First-principles data

Q: What does PBEsol ΔSCF on r2SCAN+rVV10 geometries give for an O atom (in C2H7OSi; bonded to H and Si; accepting an H bond from O, donating an H bond to O) of the adsorbed product of the step O-SiMe2(NMe2)* + H2O → O-SiMe2(OH)* + HNMe2 (earlier: SiMe2(NMe2)2 binds at O-H and loses NMe2 as HNMe2) on α-cristobalite SiO2(101) with 4.9 single silanols per nm² (coverage 0.61 per nm²) (remark: not checked against measurements; the product may have lower forms)?
A: The oxygen 1s core-electron binding energy shift (ΔCEBE) from O bonded to 2 H in gaseous H<sub>2</sub>O is -1.86 eV.

Task: estimate the HSE06 ΔSCF on r2SCAN geometries result for an O atom (neighbours Ga at 1.86 Å (which has 5 O), Ga at 1.87 Å (4 O), Ga at 1.90 Å (4 O); 2.38 Å from the defect) at an O vacancy holding one H (charge +1; as H on metal; the missing O was bonded to 4 Ga; nearest metals Ga at 1.8 Å, Ga at 2.1 Å, Ga at 2.2 Å, Ga at 2.3 Å and Ga at 3.4 Å) in amorphous Ga2O3 (remark: not checked against measurements; a learned potential made the glass; without the cell's charged background, about 0.2 eV higher per unit of positive charge).
Answer: O 1s XPS binding energy shift vs. the mean over O atoms in the defect-free film 0.66 eV